formula, system, method, remark, result
amorphous In-Ga-Zn oxide (In:Ga:Zn = 3:1:2), "H atom (neighbours Zn at 1.75 Å (which has 3 O), Zn at 1.94 Å (4 O), Zn at 2.05 Å (4 O); nearest O at 2.58 and 2.76 Å) at an O vacancy holding one H (charge -1; as H on metal; the missing O was bonded to 1 In and 3 Zn; nearest metals Zn at 1.7 Å, Zn at 1.9 Å, In at 2.0 Å, Zn at 2.1 Å and Zn at 3.3 Å)", HSE06 on r2SCAN geometries, "such values missed their lab check, which had only other elements; a learned potential made the glass; it may ionize in a larger cell; metals trap two of the electrons, and in HSE06 such forms are almost never as stable as charge +1", C_Q(²H) 0.045 MHz; EFG tensor asymmetry 0.51
hexagonal GaN, "vacancy–tin complex (V(Ga)–Sn(Ga)), charge 0, spin 1, about Cs symmetry, nucleus: N with 3 Ga at 1.87 to 1.88 Å, 3.51 Å from the atom with the most spin", r2SCAN on HSE06 geometries, -, ¹⁴N nuclear quadrupole coupling constant -1.60 MHz; Voronoi atomic spin population ρ 0.092 electrons
NbF5⁻ + AsH3 channel of dissociative attachment to NbF5(AsH3) in the gas phase, -, CCSD(T)//ωB97X-D3(BJ), not checked against measurements, 0 K thermochemical limit for the reaction -1.51 eV
Mo(110)-(2×1) with 0.5 ML of O in threefold hollow sites, "P atom (in C4H10O3P; bonded to 3 O and C) of reacted BuPO3H2 (split into C4H10O3P (on Mo) and H (on O)), coverage 0.55 × 10¹⁴ cm⁻²", r2SCAN on r2SCAN+rVV10 geometries, other products may be lower, "Bader effective charge of phosphorus in the ground state 3.44 e; net Bader charge of the core-ionized phosphorus atom, core-hole charge included 2.73 e; Bader electron gain ΔN of the adsorbate in response to core ionization (overestimates the transferred charge) 0.37"